Computed values

Crystal & Space group & Case & Method & Remark & Formation energy [eV] \\
\hline
SnSi5Ge6 & P2 & neutral Sn-on-Ge antisite (next to 4 Si), 24-atom cell, from the pure elements & PET-OMat-S (machine-learned potential) & - & 0.41 \\
CoLaPoO6 & P312, #149 & neutral vacancy on the O sublattice (VO), 27-site supercell, all Δμ = 0 relative to the elemental phases & HSE06 hybrid DFT & doubtful: it includes the strain energy of another functional's geometry & 1.86 \\